crystal, symmetry, system, theory, remark, result
Cd2Si2AsP3, C2, "(11-1) surface, ending in As over CdSi, from the bulk band edges", DFT (r2SCAN), -, ionization potential 5.45 eV
SrHf(BO3)2, "R-3, No. 148", "(10-14) slab, top layer O, then O and SrHfB2O2", DFT (r2SCAN), -, filled surface states above valence top 0.82 eV; empty surface states below conduction bottom 0.26 eV; tensile surface stress averaged over directions 1.4 N/m
Ba2P2TeO9, "P-1, No. 2", "H_i, optimal growth conditions for forming the defect", r2SCAN with HSE06 band edges, -, formation energy with Fermi level in mid gap 0.83 eV
cubic In2O3, -, Ge_In-C_O complex, DFT (r2SCAN), the host may rearrange around C_O–Ge_In(+7); C_O–Ge_In(+7) may not be converged; C_O(+6) may not be converged, binding energy (positive if they attract) (C_O(+6) + Ge_In(+1) → C_O–Ge_In(+7)) -1.46 eV
ordered Ga0.5Al0.5N, "Pmc21, No. 26", "(010) slab, top layer GaN, then AlN, from the bulk band edges", hybrid DFT (HSE06), -, electron affinity 2.28 eV
La6As3PS2, "C2/m, No. 12", "(11-2) slab, top layer La6As3PS2, then La6As3PS2", r2SCAN+rVV10, -, work function 2.84 eV
ScGe, "Cmcm, No. 63", "V_Ge (q = 0), Ge-rich chemical potentials", DFT (r2SCAN), -, unrelaxed formation energy 2.52 eV
scheelite-type LuVO4, I41/a, interstitial O, r2SCAN with HSE06 band edges, -, zero phonon line (hole capture at charge -2) 2.59 eV; relaxation energy (hole capture at charge -2) 1.17 eV; mean phonon energy (hole capture at charge -2) 38 meV; lower bound on the Huang Rhys factor (hole capture at charge -2) 30.7; classical barrier to nonradiative capture (hole capture at charge -2) 0.44 eV; emission peak if radiative (hole capture at charge -2) 1.43 eV
α-Al2O3, -, H_i-F_O complex, hybrid DFT (HSE06), -, transition level above valence band (+2/0) 4.93 eV; transition level below conduction band (+2/0) 3.18 eV; transition level above valence band (0/-2) 7.73 eV; transition level below conduction band (0/-2) 0.38 eV
zinc-blende GaSb, -, H_i-Te_Sb complex, hybrid DFT (HSE06), the host may rearrange around Te_Sb–H_i(0); at or just beyond a band edge in HSE06, transition level above valence band (+2/0) -0.01 eV; transition level below conduction band (+2/0) 0.77 eV
PbVI4, C2/m, -, r2SCAN+U+rVV10, -, exfoliation energy 11.5 meV/Å²; exfoliation energy 63 meV/atom; exfoliation energy from a better stacking 12.1 meV/Å²
HfZrO4, I41md, "(211) surface, ending in O over Zr, O, O and Zr, from the bulk band edges", hybrid DFT (HSE06), -, electron affinity 2.10 eV